Crystal & System & Method & Remark & Result \\
\hline
a free-standing (110) film of 10 cation layers cut from polar orthorhombic (Pca21) ZrO2 & polar axis c, bare & r2SCAN+rVV10 & this method missed its lab check & change from the bulk in the spacing between cation layers 1 and 2 (counted from the surface, mean of both faces) -17.1 %; change from the bulk in the spacing between cation layers 2 and 3 (counted from the surface, mean of both faces) 7.7 %; change from the bulk in the spacing between cation layers 3 and 4 (counted from the surface, mean of both faces) -4.8 %; change from the bulk in the spacing between cation layers 4 and 5 (counted from the surface, mean of both faces) 2.0 %; change from the bulk in the spacing between cation layers 5 and 6 (counted from the surface, mean of both faces) -2.0 % \\
a free-standing (001) film of 4 cation layers cut from tetragonal (P42/nmc) Hf0.5Zr0.5O2 & indexed on a 3.6 × 3.6 × 5.2 Å cell, Hf and Zr in alternate planes, with 2 × (O replaced by 2 F) on each face per 26 Å² cell & r2SCAN+rVV10 & not checked against measurements; the film left that phase as it relaxed, and what it became depends on the search & change from the bulk in the spacing between cation layers 1 and 2 (counted from the surface, mean of both faces) -1.1 %; change from the bulk in the spacing between cation layers 2 and 3 (counted from the surface, mean of both faces) -2.2 % \\
freestanding (-111)-oriented monoclinic HfO2 (P21/c) thin film with a thickness of 5 cation layers & 6 H2O adsorbed on each surface per 44 Å² cell & r2SCAN+rVV10 & not checked against measurements & change from the bulk in the spacing between cation layers 1 and 2 (counted from the surface, mean of both faces) -0.1 %; change from the bulk in the spacing between cation layers 2 and 3 (counted from the surface, mean of both faces) 0.1 % \\